Computed values

We ran r2SCAN+rVV10 with HSE06 band edges on a KBr(100) [Fm3̄m]/MgSe₂(100) [Pa3̄] stack and found that its valence band offset ΔEv (positive if lower in MgSe₂) is -1.83 eV and its conduction band offset ΔEc (positive if lower in MgSe₂) is 1.02 eV.

When Fm-3m NaF(100) on P4/mmm TlAlF4(001) is calculated with r2SCAN+rVV10 with HSE06 band edges, the valence band offset ΔEv (positive if lower in TlAlF₄) is -1.78 eV and the conduction band offset ΔEc (positive if lower in TlAlF₄) is 1.80 eV.

We ran r2SCAN+rVV10 with HSE06 band edges on a CaTiO₃(001) [Pnma]/BeTe(110) [F4̄3m] stack and found that its valence band offset ΔEv (positive if lower in BeTe) is -3.66 eV and its conduction band offset ΔEc (positive if lower in BeTe) is -2.12 eV.

When a NaBr(110) [Fm3̄m]/LaScO₃(001) [Pnma] stack is calculated with r2SCAN+rVV10 with HSE06 band edges, the valence band offset ΔEv (positive if lower in LaScO₃) is -1.25 eV and the conduction band offset ΔEc (positive if lower in LaScO₃) is -1.75 eV.